DFT results

Q: What does optB88-vdW give for Al$_4$Co$_2$CuNi (Pmm2)?
A: The electronic density of states near the Fermi level (within about 0.2 eV) is 0.384 states/eV per atom.

Q: What does optB88-vdW give for ordered Ta$_{0.6}$Nb$_{0.4}$C (Immm) ((010) biaxial strain, ε = +0.75%)?
A: The electronic density of states near the Fermi level (within about 0.2 eV) is 0.344 states/eV per atom.

Task: estimate the rev-vdW-DF2 result for S$_2$Se$_2$VZr (P$\bar{3}$m1) (pressurized to 2 GPa) (remark: doubtful: the average over energy may be far from the value at the Fermi level itself, and can even change the other way).
Answer: electronic density of states near the Fermi level (within about 0.2 eV) 0.363 states/eV per atom and spin polarization around the Fermi energy 34.91 %

Q: What does GGA-PBEsol give for As$_3$BGa$_4$N$_2$ (R3m) (with the lattice vectors of Ga$_4$BN$_2$P$_3$)?
A: The electronic density of states near the Fermi level (within about 0.2 eV) is 0.186 states/eV per atom.